Formula  Symmetry  Case  Theory  Remark  Result
KNa2P  Pmmn, orthorhombic  (100) slab, 9.8 Å film  DFT-HSE06  -  surface energy per unit area 0.44 J m-2
Mg2Zn3SSe4  Imm2, orthorhombic  (010) slab, 8.1 Å film  DFT-HSE06  -  surface energy per unit area 0.43 J m-2
La2YNi2B2N3  I4/mmm, tetragonal  (100) slab, 7.3 Å film  HISS  -  workfunction 2.69 eV
ZrCo2Zn  Fm-3m, cubic  point defect Co_Zr^0, 32-atom cell, from the pure elements  DFT-PBEsol  -  formation energy E_f 2.18 eV
TiNbVSn  F-43m, cubic  -  BEEF-vdW  doubtful: the moment doesn't fit the electron count, so bands are partly filled on this k-mesh  max. atomic spin moment m_s 1.152 Bohr magnetons
InGeS3  C2/m, monoclinic  two-dimensional (2D) nanosheet, 1 layer  rVV10  -  cleavage energy 0.37 J m-2
Mg4Zn3  P6_3/m, hexagonal  (0001) slab, 9.2 Å film  optPBE-vdW  doubtful: it includes the strain energy of another functional's geometry  surface energy per unit area 0.63 J m-2
LaCrSe3  Pnma, orthorhombic  (010) slab, 5.9 Å film  DFT-PBEsol  -  max. atomic spin moment m_s 2.831 Bohr magnetons
TaSn2S2Se4  P3m1, trigonal  -  DFT-r2SCAN  -  electronic density of states near the Fermi level (within about 0.4 eV) 0.239 states/eV per atom
ScMo5  C2/m, monoclinic  (100) slab, 9.6 Å film  DFT-PBEsol  -  workfunction 4.07 eV
Co5Pd4Ni3  Cm, monoclinic  point defect V_Co^0 (next to 4 Co, 3 Ni and 4 Pd), 36-atom cell  DFT-PBEsol  -  average outward displacement of the defect's nearest neighbors -0.008 Å; maximum host-atom displacement 0.100 Å
Ru2GeSi  P2_1, monoclinic  (100) slab, 9.5 Å film  LAK  -  workfunction 4.48 eV